Simulation summary

| compound | case | method | remark | result |
|---|---|---|---|---|
| (001)-oriented ferroelectric PbZr0.5Ti0.5O3 film (P4mm) sandwiched between short-circuited rhodium-terminated RhAl(001) electrodes | 16 cation planes thick, ending in (Zr,Ti)O2 below and PbO above, ordered alloy, CsCl-type RhAl strained to fit the film, abrupt single-domain model, at the top electrode | r²SCAN+rVV10 | this method missed its lab check; the electrode is strained by up to 5.2%; a band edge is near the Fermi level in r2SCAN+rVV10, so carriers may spill into the film; includes any change in the interface's bonding | ΔΦB for electrons (P away from electrode − P toward electrode) 0.51 eV; effective screening length λ_eff 0.030 Å |
| wurtzite Al0.86Sc0.14N(0001) capacitor with short-circuited Ir(111) electrodes | 8-cation-layer monodomain film, zigzag-chain ordering of the minority cation, abrupt interfaces, face-centered cubic iridium strained to match | LDA on r²SCAN+rVV10 geometries | the same calculation in r2SCAN+rVV10 missed its lab check; includes any change in the interface's bonding | ΔΦB for electrons (P away from electrode − P toward electrode) -0.28 eV |
| Pt(111)/Pca2_1-Hf0.5Zr0.5O2(111)/Pt(111) junction in short circuit | 6 cation planes thick, ordered alloy, fcc Pt strained to fit the film, abrupt single-domain model, polarization counted from cubic fluorite, with 1/2 O added and 1/2 H added for each outermost cation at its top interface, at the bottom electrode | LDA on r²SCAN+rVV10 geometries | the same calculation in r2SCAN+rVV10 missed its lab check; an electrode reconstructed; includes any change in the interface's bonding | ΔΦB for electrons (P away from electrode − P toward electrode) 0.12 eV |
| short-circuited TiN(111)/ZrO2(001)/TiN(111) capacitor with a polar Pca2_1 film and Ti-terminated electrodes | 8 cation planes thick, rock-salt TiN strained to fit the film, abrupt single-domain model, polarization counted from cubic fluorite, with 1/2 O added and 1/2 H added for each outermost cation at its top interface, at the bottom electrode | spin-polarized r²SCAN+rVV10 on geometries relaxed without spin | the same calculation in r2SCAN+rVV10 missed its lab check; a band edge is near the Fermi level in r2SCAN+rVV10, so carriers may spill into the film; electrons in the film probably pin an interface's barrier; includes any change in the interface's bonding | ΔΦB for electrons (P away from electrode − P toward electrode) 0.63 eV |
| wurtzite AlN(0001) capacitor with short-circuited Pt(111) electrodes | 8 cation planes thick, fcc Pt strained to fit the film, abrupt single-domain model, with 1/3 N removed and 1/3 O added for each outermost cation at its top interface, at the bottom electrode | RPBE on r²SCAN+rVV10 geometries | the same calculation in r2SCAN+rVV10 missed its lab check; an electrode reconstructed; includes any change in the interface's bonding | ΔΦB for electrons (P away from electrode − P toward electrode) -0.02 eV |
| short-circuited W(110)/HfO2(001)/W(110) capacitor with a polar Pca2_1 film | 8 cation planes thick, bcc W strained to fit the film, abrupt single-domain model, polarization counted from cubic fluorite, with 1/2 O added for each outermost cation at its top interface, at the top electrode | TASK on r²SCAN+rVV10 geometries | the same calculation in r2SCAN+rVV10 missed its lab check; includes any change in the interface's bonding | ΔΦB for electrons (P away from electrode − P toward electrode) -0.09 eV |
| a shorted capacitor of wurtzite Al0.86B0.14N (0001) between N-ended NbN(111) electrodes | 8 cation planes thick, ordered alloy with zigzag chains of the rarer cation, rock-salt NbN strained to fit the film, single domain | r²SCAN+rVV10 | this method missed its lab check; an electrode reconstructed; an interface reacted; includes any change in the interface's bonding | ΔΦB for electrons (P away from electrode − P toward electrode) 0.95 eV; effective screening length λ_eff 0.031 Å |
| wurtzite Al0.67Sc0.33N(0001) capacitor with short-circuited Ni(111) electrodes | 8-cation-layer monodomain film, zigzag-chain ordering of the minority cation, abrupt interfaces, face-centered cubic nickel strained to match | r²SCAN+rVV10 | this method missed its lab check; includes any change in the interface's bonding | ΔΦB for electrons (P away from electrode − P toward electrode) -0.07 eV; effective screening length λ_eff -0.003 Å |
| wurtzite Al0.67Sc0.33N(0001) capacitor with short-circuited Pt(111) electrodes | 8 cation planes thick, ordered alloy with zigzag chains of the rarer cation, fcc Pt strained to fit the film, abrupt single-domain model, with 1 N removed and 1 O added for each outermost cation at its top interface, at the bottom electrode | TASK on r²SCAN+rVV10 geometries | the same calculation in r2SCAN+rVV10 missed its lab check; a band edge is near the Fermi level in r2SCAN+rVV10, so carriers may spill into the film; includes any change in the interface's bonding | ΔΦB for electrons (P away from electrode − P toward electrode) -0.66 eV |
| short-circuited Hf(0001)/wurtzite Zn0.67Mg0.33O(0001)/Hf(0001) capacitor | 8 cation layers thick, ordered alloy with zigzag minority-cation chains, hcp Hf strained to match the film, single domain | PBEsol on r²SCAN+rVV10 geometries | the same calculation in r2SCAN+rVV10 missed its lab check; an interface reacted; a band edge is near the Fermi level in r2SCAN+rVV10, so carriers may spill into the film; includes any change in the interface's bonding | ΔΦB for electrons (P away from electrode − P toward electrode) -0.11 eV |
| TiN/Al0.67Sc0.33N/TiN stack in short circuit ((0001)-oriented wurtzite film, Ti-terminated (111) electrodes) | 8 cation planes thick, ordered alloy with zigzag chains of the rarer cation, rock-salt TiN strained to fit the film, abrupt single-domain model, with Al in place of all the outermost cations at its top interface, at the bottom electrode | PBEsol with a finer k-mesh on r²SCAN+rVV10 geometries | the same calculation in r2SCAN+rVV10 missed its lab check; the electrode is strained by up to 5.6%; includes any change in the interface's bonding | ΔΦB for electrons (P away from electrode − P toward electrode) -1.14 eV |
| wurtzite-phase ZnO (0001) layer between two grounded W-terminated WN (0001) contacts | 8 cation planes thick, NiAs-type WN strained to fit the film, single domain | r²SCAN+rVV10 | this method missed its lab check; an interface reacted; carriers spilled into the film in r2SCAN+rVV10, so barriers and fields reflect a pinned band edge, not the interface; includes any change in the interface's bonding | ΔΦB for electrons (P away from electrode − P toward electrode) 1.56 eV; effective screening length λ_eff 0.089 Å |
| a shorted capacitor of wurtzite Al0.86B0.14N (0001) between N-ended MoN(0001) electrodes | 8 cation planes thick, ordered alloy with zigzag chains of the rarer cation, NiAs-type MoN strained to fit the film, abrupt single-domain model | r²SCAN+rVV10 | this method missed its lab check; the electrode is strained by up to 6.4%; an electrode reconstructed; sensitive to spin; includes any change in the interface's bonding | ΔΦB for electrons (P away from electrode − P toward electrode) 1.52 eV; effective screening length λ_eff 0.052 Å |
| short-circuited TiN(111)/Hf0.5Zr0.5O2(001)/TiN(111) capacitor with a polar Pca2_1 film and Ti-terminated electrodes | 8 cation planes thick, ordered alloy, rock-salt TiN strained to fit the film, abrupt single-domain model, polarization counted from cubic fluorite, with Nb in place of the metal of the electrode's first plane at its top interface, at the bottom electrode | PBEsol with a finer k-mesh on r²SCAN+rVV10 geometries | the same calculation in r2SCAN+rVV10 missed its lab check; includes any change in the interface's bonding | ΔΦB for electrons (P away from electrode − P toward electrode) 0.51 eV |
| a shorted capacitor of polar (Pca21) Hf0.5Zr0.5O2 (001) between W(110) electrodes | 8 cation planes thick, ordered alloy, bcc W strained to fit the film, abrupt single-domain model, polarization counted from cubic fluorite, with 1/6 O removed for each outermost cation at its top interface, at the bottom electrode | PBEsol with a finer k-mesh on r²SCAN+rVV10 geometries | the same calculation in r2SCAN+rVV10 missed its lab check; includes any change in the interface's bonding | ΔΦB for electrons (P away from electrode − P toward electrode) -0.45 eV |
| short-circuited Fe(001)/KNbO3(001)/Fe(001) capacitor with a tetragonal P4mm film | abrupt interfaces, bcc Fe metal strained to match a single-domain, KO-terminated film of 17 cation planes | RPBE on r²SCAN+rVV10 geometries | the same calculation in r2SCAN+rVV10 missed its lab check; sensitive to the k-mesh; carriers spilled into the film in r2SCAN+rVV10, so barriers and fields reflect a pinned band edge, not the interface; includes any change in the interface's bonding | ΔΦB for electrons (P away from electrode − P toward electrode) 0.77 eV |
| a shorted capacitor of tetragonal (P4mm) PbZr0.5Ti0.5O3 (001) between TiC(001) electrodes | 16 cation planes thick, ending in (Zr,Ti)O2 below and PbO above, ordered alloy, rock-salt TiC strained to fit the film, abrupt single-domain model, at the top electrode | PBEsol on r²SCAN+rVV10 geometries | the same calculation in r2SCAN+rVV10 missed its lab check; the electrode is strained by up to 7.7%; carriers spilled into the film in r2SCAN+rVV10, so barriers and fields reflect a pinned band edge, not the interface; includes any change in the interface's bonding | ΔΦB for electrons (P away from electrode − P toward electrode) 1.52 eV |
| short-circuited Mo(110)/Hf0.5Zr0.5O2(001)/Mo(110) capacitor with a polar Pca2_1 film | 8 cation planes thick, ordered alloy, bcc Mo strained to fit the film, abrupt single-domain model, polarization counted from cubic fluorite, with 1/2 O added and 1/2 H added for each outermost cation at its top interface, at the bottom electrode | RPBE on r²SCAN+rVV10 geometries | the same calculation in r2SCAN+rVV10 missed its lab check; includes any change in the interface's bonding | ΔΦB for electrons (P away from electrode − P toward electrode) 0.06 eV |